First-principles data

Si(001)-(2×1) surface terminated with chlorine except at the reaction site, band of the antisymmetric As-Cl stretch of Cl bonded to As (one mode per cell) at the reacting site after the step AsCl3(g) → AsCl2* + Cl* (at the two atoms of one dimer (bare Si and bare Si)), simulation cell of 2.4 nm² | rev-vdW-DF2 (remark: not checked against measurements; the product may have lower forms) | out-of-plane IR intensity per cell: 0.9 km/mol
amorphous SiO2 surface model (OH coverage = 4.1 nm⁻²), band of the antisymmetric deformation of CH3 bonded to N (4 modes per cell) at the reacting site after the step O-H* + O-Hf(C5H5)(NMe2)2* → (O)2Hf(C5H5)(NMe2)* + HNMe2 (earlier: HfCp(NMe2)3 binds at O-H and loses NMe2 as HNMe2), simulation cell of 1.5 nm² | PBEsol (remark: not checked against measurements; one small patch, and a learned potential made the glass; the product may have lower forms) | out-of-plane IR intensity per cell: 7.6 km/mol